Within MVS, a (1 1 0)-oriented surface of MgAgBi [F$\bar{4}$3m] (7.0 Å thick layer) is found to have an E$_{vac}$ − E$_F$ of 4.1 eV.

A (1 1 0)-oriented surface of orthorhombic NiGe [Pnma] (5.8 Å thick layer) was studied in optB86b-vdW, where its E$_{vac}$ − E$_F$ equals 4.6 eV.

Experimentally, Mo2C (phase not stated) has a work function of 4.74 eV. Within HISS, a (1 1 0)-oriented surface of Mo$_2$C [Pnnm] (10.4 Å thick layer) is found to have an E$_{vac}$ − E$_F$ of 3.8 eV.

Within PBEsol, a (1 1 0)-oriented surface of MnRhCoSi [F$\bar{4}$3m] (4.1 Å thick layer) is found to have an E$_{vac}$ − E$_F$ of 4.7 eV.

A (0 0 1)-oriented surface of Mg$_5$Rh$_4$Ga$_2$ [P$\bar{1}$] (7.5 Å thick layer) was studied in LDA, where its E$_{vac}$ − E$_F$ equals 3.6 eV.

A (1 1 0)-oriented surface of Ti$_8$C$_3$N$_2$ [C2/m] (15.4 Å thick layer) was studied in LDA, where its E$_{vac}$ − E$_F$ equals 3.2 eV.

Within HSE06, a Sc$_{\mathrm{Hf}}$ center in a sheet of HfSn$_2$Se$_6$ (1 in every 4 substituted) is found to have an E$_{vac}$ − E$_F$ of 6.6 eV.

Within HSE12, the (11-20) surface of Ag4CuIn [P3m1] (5.9 Å film) is found to have an E$_{vac}$ − E$_F$ of 4.2 eV.

Within r2SCAN+SOC, a (1 0 0)-oriented surface of Cu$_7$GaSi$_2$ [I4/mmm] (5.9 Å thick layer) is found to have an E$_{vac}$ − E$_F$ of 4.6 eV.

Within rMS-RPBEl, a slab cut parallel to the (001) plane of Pt$_6$Ni$_2$Al (≈8-Å-thick layer with the outermost Pt substituted by Ir, indices in the ordered crystal's lattice basis) (remark: doubtful) is found to have an E$_{vac}$ − E$_F$ of 5.1 eV.

The (110) surface of PdAuSn [I4mm] (15.0 Å film) was studied in PBEsol, where its E$_{vac}$ − E$_F$ equals 4.7 eV.

Within r2SCAN, the (110) surface of VWGe4 [P4/mmm] (9.3 Å film) is found to have an E$_{vac}$ − E$_F$ of 4.3 eV.

Within r2SCAN+D3(BJ)-ATM+SOC, a (11$\bar{2}$0)-oriented surface of BaYPt$_2$P$_2$ [P$\bar{3}$m1] (8.2 Å thick layer) is found to have an E$_{vac}$ − E$_F$ of 3.6 eV.

A (1 1 0)-oriented surface of MgYSc$_4$ [P4/mmm] (9.4 Å thick layer) was studied in PBEsol, where its E$_{vac}$ − E$_F$ equals 3.0 eV.

Within r2SCAN, a (0 1 0)-oriented surface of Fe$_5$Ir [Cmmm] (13.0 Å thick layer) is found to have an E$_{vac}$ − E$_F$ of 3.6 eV.

The (010) surface of BaCa2Au2 [Cmc21] (14.6 Å film) was studied in HSE06, where its E$_{vac}$ − E$_F$ equals 2.7 eV.

Within rev-vdW-DF2, a slab cut parallel to the (110) plane of TiNb (≈10-Å-thick layer) is found to have an E$_{vac}$ − E$_F$ of 4.8 eV.

Within WC, a (1 0 0)-oriented surface of LaRhGeO [P4/nmm] (4.1 Å thick layer) (remark: doubtful) is found to have an E$_{vac}$ − E$_F$ of 4.1 eV.

Within vdW-DF-cx, the (110) surface of MgRuCoSi [F-43m] (6.2 Å film) is found to have an E$_{vac}$ − E$_F$ of 4.1 eV.

Within PBEsol, a (11$\bar{2}$0)-oriented surface of TaSn$_2$ [P6$_2$22] (8.9 Å thick layer) is found to have an E$_{vac}$ − E$_F$ of 4.2 eV.

Within r2SCAN, the (110) surface of NbRhCoGa [F-43m] (10.7 Å film) (remark: doubtful) is found to have an E$_{vac}$ − E$_F$ of 4.5 eV.

Within r2SCAN+rVV10+SOC, the (10-10) surface of YPt2Sn [P63/mmc] (7.8 Å film) is found to have an E$_{vac}$ − E$_F$ of 3.9 eV.

A (11$\bar{2}$0)-oriented surface of K$_2$MgCoH$_6$ [P$\bar{3}$m1] (5.7 Å thick layer) was studied in r2SCAN, where its E$_{vac}$ − E$_F$ equals 2.5 eV.

A slab cut parallel to the (110) plane of VPd$_2$Cu (~8 Å thick, outermost Cu replaced by Au) was studied in HSE06, where its E$_{vac}$ − E$_F$ equals 4.7 eV.

Within HSE06, a (1 1 0)-oriented surface of HfNbMn$_2$ [P4/mmm] (4.3 Å thick layer) (remark: doubtful) is found to have an E$_{vac}$ − E$_F$ of 4.3 eV.

Within r2SCAN, a (1 0 1)-oriented surface of MnFe$_2$Co$_3$ [P4/mmm] (10.7 Å thick layer) is found to have an E$_{vac}$ − E$_F$ of 4.0 eV.

Within r2SCAN, the (010) surface of Sc3RhGaAl2Sn2 [Amm2] (6.0 Å film) is found to have an E$_{vac}$ − E$_F$ of 4.0 eV.

The (110) surface of LiBi [P4/mmm] (11.8 Å film) was studied in PBEsol (remark: doubtful), where its E$_{vac}$ − E$_F$ equals 4.0 eV.

Within r2SCAN, a slab cut parallel to the (11$\bar{2}$0) plane of BaPdP (≈8-Å-thick layer with the outermost Ba substituted by Ca, indices in the ordered crystal's lattice basis) is found to have an E$_{vac}$ − E$_F$ of 3.9 eV.

Within r2SCAN+SOC, a (1 0 1)-oriented surface of Zn$_2$In$_3$ [P4/mbm] (12.6 Å thick layer) is found to have an E$_{vac}$ − E$_F$ of 4.1 eV.

Within HSE06, a (0 1 0)-oriented surface of Al$_2$B$_3$As$_3$Sb$_2$ [Imm2] (3.7 Å thick layer) (remark: doubtful: the cells may differ in a second way, such as a distortion that only some of them made, so their differences needn't come from the stated change) is found to have an E$_{vac}$ − E$_F$ of 4.9 eV.

Within vdW-DF3-opt2, the (110) surface of Pt2Pd3Cu [P4/mmm] (7.8 Å film) is found to have an E$_{vac}$ − E$_F$ of 5.5 eV.